Simulation summary

FeSi-type AlPd, substitutional Mg on the Pd site, Mg doping level: 6.25% | r2SCAN | density of states within about 0.4 eV of the Fermi level: 0.173 states/eV per atom
triclinic ordered Li3PTe1.5Se2.5 (P1) | r2SCAN | hole mass (harmonic mean over directions): 0.952 m_e | shear modulus (Hill average): 9.40 GPa | Young's modulus (Hill average): 25.02 GPa | highest zone-centre vibration of the computed cell: 431.7 cm⁻¹ | energy of mixing from Li3PSe4 and Li3PTe4 in the Pmn21 structure: 3.772 meV/atom | Poisson's ratio (Hill average): 0.331
hexagonal Co5Ge3 (P6_3/mcm), (10-11)-oriented surface, t_film = 9.3 Å | r2SCAN+rVV10 (remark: doubtful: it includes the strain energy of another functional's geometry) | surface energy: 1.77 J/m²
monoclinic Al3LaO6 (C2/c), substitutional Y on the La site, 1/4 substitution | r2SCAN+D3(BJ) | substitution energy: 0.01 eV
tetragonal Sn2Ag (I4/mmm) | HSE06 | density of states within about 0.4 eV of the Fermi level: 0.349 states/eV per atom
monoclinic CdSiPAs (Cc) | HSE06 | volume: 22.6 Å³ per atom
trigonal Nb4Ba5O15 (P-3m1), substitutional Re on the Nb site (6-fold site), 1/4 substitution | r2SCAN (remark: doubtful) | largest spin moment on one atom: 1.008 μB
monoclinic HgLi4Hf (C2/m) | r2SCAN | density of states within about 0.4 eV of the Fermi level: 0.557 states/eV per atom | shear modulus (Hill average): 10.59 GPa | Young's modulus (Hill average): 28.51 GPa | highest zone-centre vibration of the computed cell: 390.4 cm⁻¹ | Poisson's ratio (Hill average): 0.346 | longitudinal speed of sound in a polycrystal: 2.733 km/s
Ta4Cr (I4/m), (100) surface, 10.8 Å film | HSE06 (remark: doubtful: it includes the strain energy of another functional's geometry) | surface energy: 3.23 J/m²
monoclinic BiLa4As2Te (P2/m), neutral As vacancy (site 1 of 2), pure-element reservoirs, 32-atom supercell | LDA (remark: doubtful: it includes the strain energy of another functional's geometry) | defect formation energy: 4.13 eV
orthorhombic Co3Si (Pmmn), (100)-oriented surface, t_film = 7.9 Å | r2SCAN+rVV10 | density of states within about 0.2 eV of the Fermi level: 0.581 states/eV per atom | spin polarisation near the Fermi level: -46.67 % | largest spin moment on one atom: 1.720 μB
LuYO4, (010) film, about 7 Å thick (on the ordered crystal's own axes) | HSE12 | electron affinity: 1.11 eV